formula	space group	system	method	remark	result
TiAl (titanium aluminide)	P4/mmm	freestanding 1.71-nm-diameter nanowire oriented along the [110] direction, Miller indices of the 4-atom cell, 40 atoms per periodic unit, composition Al₂₀Ti₂₀	PBEsol on rescaled r2SCAN geometries	this method missed its lab check on elements' work functions	electron work function 4.24 eV
Ru	P63/mmc	Hf on Ru's site at the coherent twin boundary on (10-11)	r2SCAN meta-GGA	not checked against measurements; the reference site may not be converged	segregation energy E_seg at the fault-plane site with the smaller atomic volume, negative if segregation is favourable 0.268 eV; E_seg at the most stable site near the fault, negative for binding -0.530 eV
H-covered AlN(000-1)	-	reaction AlCH3(g) → AlCH3* (adsorption of a growth species), H on three top atoms in four, 1.00 nm² cell	HSE06-D3(BJ)//r2SCAN+rVV10	its k-points omit Γ, so the gap may be too wide	calculated electronic gap of the thin slab with its surface states, prior to adsorption 4.04 eV; E_HOMO (vs. vacuum) of the slab before adsorption -4.78 eV; E_LUMO of the slab before adsorption, referenced to the vacuum level -0.74 eV
rutile (titanium dioxide)	-	Mo at the Ti position, charge state +2	r2SCAN meta-GGA	-	O Bader charge (mean of 2 atoms, 1.8 Å from defect centre) -1.08 e; net Bader charge of one oxygen atom located 1.9 Å from the centre of the defect -1.10 e; O Bader charge (mean of 3 atoms, 2.0 Å from defect centre) -1.14 e; Ti Bader charge (mean of 2 atoms, 3.0 Å from defect centre) 2.33 e; O Bader charge (mean of 2 atoms, 3.4 Å from defect centre) -1.17 e; O Bader charge (mean of 2 atoms, 3.5 Å from defect centre) -1.16 e
hydroxylated monoclinic ZrO2(-111), with 4.5 bridging OH per nm²	-	band of the torsion of OH bonded to Zr (mixed with the bend of OH bonded to Hf and Zr; one mode per cell) at the reacting site after the step O-HfCl3* + H2O → O-HfCl2(OH)* + HCl (earlier: HfCl4 binds at O-H and loses Cl as HCl), 1.3 nm² cell	r2SCAN+rVV10	such values missed their lab check in r2SCAN+rVV10; the product may have lower forms	ω_harm 577 1/cm
diamond(111), with one H on each top C atom, after replacing 18.3 H per nm² by F	-	removal of one surface atom as CF(g), A = 0.88 nm² per surface cell	RPBE//r2SCAN+rVV10	not checked against measurements; an upper bound	lowest removal energy found among the sites, with any ligands supplied by the surface 7.89 eV
Ga dangling-bond centre with two As and one O neighbours near the interface of Al₂O₃ and cation-terminated In₀.₅Ga₀.₅As(001)	-	0.5 Å into the In0.5Ga0.5As from interface 2, the lower cation-terminated (001) face of In0.5Ga0.5As against Al2O3, total charge 0, reaction: Ga-H → bare Ga + H on a nearby anion	HISS	one path at one site in one model; not checked against measurements	forward activation energy 1.44 eV
TiSi (titanium monosilicide)	Pnma	Mo at the Si position	r2SCAN meta-GGA	-	QTAIM atomic charge q(Mo) -0.85 e; atomic magnetic moment of molybdenum 0 μB; relaxation volume 7.3 Å3; shortest molybdenum-titanium distance 2.49 angstrom; shortest molybdenum-silicon distance 2.53 angstrom
the reaction Hf(MeCp)* + H* → Hf* + MeCpH* on Si-terminated HfSi(210) (axes b < c < a)	-	MeCpH: 1-methylcyclopentadiene	optB88-vdW//rev-vdW-DF2	the same calculation in rev-vdW-DF2 missed its lab check; only an estimate, as no saddle converged	transition-state energy relative to the separately adsorbed reactants 2.71 eV
defect complex of an oxygen vacancy and an added hydrogen atom near the a-HfO₂/a-SiO₂ heterointerface	-	1.5 Å from interface 1 on the amorphous SiO₂ side	HSE06 hybrid DFT	one site in one model; the passivant doesn't stay bonded at the defect; its depth differs with its charge	net spin magnetic moment in charge state +3 0.00 μB; minimum bond length at the H atom (H–O bond), charge state +3 0.965 angstrom; Q(H) from IAO analysis, charge state +3 0.42 e
elementary step RhCl₃* → RhCl₂* + Cl* on B-covered Rh(111) with 23.8 preadsorbed B atoms per nm²	-	lateral cell area: 1.01 nm²	r2SCAN+rVV10//rev-vdW-DF2	the same calculation in rev-vdW-DF2 missed its lab check on clean surfaces' barriers; the layer has a lower arrangement that the search missed; the saddle has no imaginary mode on a rigid slab; the surface itself rearranges; counts from the reactant's rearranged layer; the saddle is mainly another motion than the bond's breaking; the slab's lower magnetic state isn't used	E_TS relative to the gas-phase reactant -5.72 eV
a single Al adatom at an A step (with a square microfacet) of Zr(0001)	-	-	transition-state theory on r2SCAN+rVV10 with PBEsol's prefactor	this method missed its lab check on barriers; the slab's magnetism may be an artefact; only a scale, as the barrier is under 3 kT	k_terrace per path for hopping (T = 400 °C) 2.3e+11 s⁻¹
N replacing O near the interface between an Al₂O₃ overlayer and GaN(0001)	-	0.8 Å inside the amorphous Al₂O₃ from interface 1, where it meets the Ga face (0001) of GaN, site with bonds to 2 Al and 1 Ga	HISS	one site in one model; shallow levels aren't counted	stable charge state q at E_F = E_V (GaN) 1 e; stable charge state at the CBM of GaN -1 e
reaction HfCp2Cl2* → HfCpCl2* + (Cp)* on Hf/N-terminated HfN(100)	-	-	rev-vdW-DF2	this method missed its lab check; DFT didn't follow the whole path	E_a from the adsorbed reactant 0.00 eV; E_TS relative to the gas-phase reactant -1.76 eV
amorphous In-Ga-Zn oxide (In:Ga:Zn = 3:2:1)	-	O atom (bonded to 3 In and 1 Ga at 1.92 to 2.43 Å), defect-free, quenched sample 7	r2SCAN meta-GGA	such values missed their lab check; a learned potential made the glass	C_Q(¹⁷O) -3.05 MHz; asymmetry parameter of the nuclear quadrupole interaction 0.67
titanium aluminum nitride (TiAlN₂)	I4₁/amd	one Cl atom captured by the Ti monovacancy, Cl next to 6 N, 3 Ti and 1 Al, with one Al shifted from its own site onto an Ti site	r2SCAN meta-GGA	rough, from a coarse k-mesh	relaxation volume 9.7 Å3
amorphous In-Ga-Zn oxide (In:Ga:Zn = 2:3:1)	-	O atom (bonded to 2 In, 1 Ga and 1 Zn; 2.96 Å from the defect) at interstitial H (charge +1; as a hydroxyl; nearest metals In at 2.5 Å, In at 2.6 Å, In at 2.8 Å, In at 2.9 Å and Ga at 3.1 Å)	r2SCAN meta-GGA	not checked against measurements; a learned potential made the glass; without the cell's charged background, about 0.2 eV higher per unit of positive charge; with the core hole its sign may differ	O 1s binding energy shift without final-state effects, relative to the O average in the defect-free film -0.09 eV; initial-state O 1s core-level shift (CLS) from the same atom's binding energy in the pristine structure 0.01 eV
O-vacancy defect close to the Al₂O₃ (amorphous)/SnO(001) heterointerface	-	1.7 Å into the amorphous Al2O3 from interface 1, total charge 0, reaction: the O vacancy + H2 → 2 H on its cations	HSE06+D3(BJ)	one path at one site in one model; not checked against measurements	forward activation energy 0.89 eV; reverse reaction barrier 1.64 eV; ΔE_rxn -0.75 eV
reaction Al(N(CH3)2)3* → Al(N(CH3)2)2* + N(CH3)2* on Al/Ni-terminated NiAl(110) precovered with 3.0 (EtCp) per nm²	-	lateral cell area: 1.64 nm²	r2SCAN+rVV10//rev-vdW-DF2	the same calculation in rev-vdW-DF2 missed its lab check on clean surfaces' barriers; the layer rearranges into a higher form than its reference, and a lower one may exist; it binds differently on the clean surface	TS energy shift, covered minus clean surface, gas-referenced 3.02 eV
the gas-phase dissociative electron attachment e⁻ + GaCl2(hmds) → GaCl(hmds) + Cl⁻	-	hmds: bis(trimethylsilyl)amido	PBE0-D3(BJ)//ωB97X-D3(BJ)	not checked against measurements	0 K thermochemical threshold energy 0.75 eV
tantalum nitride (Ta₄N₅)	I4/m	Y at the Ta position	PBEsol on r2SCAN geometries	not checked against measurements	Y impurity formation energy, referenced to bulk Y and bulk Ta -0.06 eV
RuSi (ruthenium monosilicide)	Pm3̄m	Ti diffusing by the vacancy mechanism, substituting for Ru, as a complex with a vacant Ru site	r2SCAN meta-GGA	-	Q_Bader(Ti), lowest-energy state 1.21 e; m_Ti, lowest-energy state 0.94 μB; defect relaxation volume in the ground state -1.5 Å3; shortest Ti-Si distance in the lowest-energy state 2.55 angstrom; shortest Ti-Ru distance in the lowest-energy state 2.89 angstrom
the gas-phase dissociative ionization e⁻ + Hf(iPr)(NMe2)3 → Hf(NMe2)3 + iPr⁺ + 2 e⁻	-	-	PBE0-D3(BJ)//ωB97X-D3(BJ)	not checked against measurements	0 K thermochemical threshold energy 10.27 eV
amorphous indium-gallium oxide (1:5 In:Ga)	-	O atom (bonded to 3 Ga; 2.02 Å from the defect) at an O vacancy (charge +2; the missing O was bonded to 3 Ga; nearest metals Ga at 1.7 Å, Ga at 2.1 Å, Ga at 2.2 Å, Ga at 2.5 Å and Ga at 3.3 Å)	r2SCAN meta-GGA	such values missed their lab check; a learned potential made the glass	C_Q(¹⁷O) -2.41 MHz; asymmetry parameter of the nuclear quadrupole interaction 0.89
thermal atomic layer deposition of NiSi on NiSi(010) (Ni/Si-terminated, axes b < a < c), first dose CpNi(allyl), second dose SiH₃Cl	-	doses: 10 Pa for 2 s then 100 Pa for 10 s, with 5 s purges	a mean-field microkinetic model on RPBE//rev-vdW-DF2 (worse than guessing on published processes)	this model missed its lab check; growth from the precursor alone may be false; the precursor already loosens a ligand as it lands; the model has no sink for the precursor's carbon, so any that stays limits growth; some by-products' volatility is assumed; saturation is unsure, as dense layers rebuild the surface; self-limited growth, off the film's composition, with solid SiC favoured	net GPC (Ni, 300 °C) 2.9 atoms/nm²; net GPC (Si, 300 °C) 5.8 atoms/nm²
hydroxylated (111) surface of bixbyite-type In₂O₃ with a bridging OH coverage of 3.4 nm⁻²	-	surface O atom (bonded to 3 In, and to In of the adsorbate; 0.4 Å below the adsorbate-free surface's top heavy atom) beside the adsorbed product of the step O-InMe2* + H2O2 → O-InMe(OMe)* + H2O (earlier: InMe3 binds at O-H and loses Me as CH4), surface coverage 0.56 nm⁻²	HSE06 ΔSCF on r2SCAN+rVV10 geometries	its lab check passed, but had no case like this; the product may have lower forms	E_B(O 1s) (adsorbate-free surface E_vac = 0, calibrated to one experimental line) 534.18 eV; O 1s CLS relative to the substrate component 0.36 eV
atomic I on Si-terminated NbSi₂(101̄2) with 9.8 Si per nm² preadsorbed	-	lateral cell area: 1.53 nm²	RPBE//rev-vdW-DF2	the same calculation in rev-vdW-DF2 missed its lab check on clean surfaces	ΔE_ads (negative for stable adsorption) -1.98 eV; change in E_ads with respect to the pristine surface (positive = less strongly bound) 0.27 eV
O interstitial near the SiO₂/4H-SiC(112̄0) interface	-	0.6 Å inside a-SiO₂ from interface 1, Si coordination number 2 (q = +2) and 2 (q = -2)	HSE06 hybrid DFT	one site in one model; a metastable level; the defect moves or rebonds away from this site; this method missed its lab check; includes rebonding	total mass-weighted displacement, +1/0 8.0 amu^½ Å
Au	Fm-3m	P on Au's site	DFT (PBEsol)	this method missed its lab check	minimum principal component of the elastic dipole tensor (positive = expansive) 0.0 eV; second-largest principal component of the elastic dipole tensor (positive if the defect expands the lattice) 0.0 eV; maximum eigenvalue of the elastic dipole tensor P_ij (positive = expansive) 0.4 eV
a-In–Ga–Zn–O with cation ratio In:Ga:Zn = 2:1:3	-	O atom (neighbours Zn at 1.89 Å (which has 4 O), Zn at 1.92 Å (4 O), In at 2.15 Å (5 O); 3.09 Å from the defect) at an O vacancy holding one H (charge -1; as H on metal; the missing O was bonded to 2 In and 2 Zn; nearest metals In at 2.2 Å, In at 2.3 Å, Zn at 2.4 Å, Ga at 2.9 Å and Zn at 3.0 Å)	r2SCAN ΔSCF	not checked against measurements; a learned potential made the glass; it may ionize in a larger cell; metals trap two of the electrons, and in HSE06 such forms are almost never as stable as charge +1; without the cell's charged background, about 0.2 eV higher per unit of positive charge	core-electron binding energy shift ΔCEBE of O 1s from the O mean in the defect-free film -0.49 eV
the aqueous cleavage of the Si-N bond of Si(OH)3-NHSi(NH2)3 (a cluster model of silicon nitride) by HF with H3O⁺	-	3 further explicit waters, etchant at 1 mol/L, its parts already together, associative path	ωB97M-V/C-PCM//B3LYP-D4	this method missed its lab check; the change with temperature is unreliable; ωB97M-V's Si-N barriers are far below those from measured etch rates	log10 of the Eyring rate constant per bond (s⁻¹) at 80 °C and 1 M preassociated etchant 7.7
cubic yttrium oxide	Ia3̄	Bi at the Y position, Y site in a shell of 6 O, mean radius 2.28 Å, charge states +1 and 0 with net moments of 1 μB and 0 μB respectively	HISS	one charge is never the lowest (negative U); such barriers missed their lab check, and real ones can be far lower	ΔE_b for electron capture, q = +1 (classical, from potential energy curves along the configuration coordinate) 1.91 eV; electron capture barrier from Marcus theory (initial charge state +1) 2.09 eV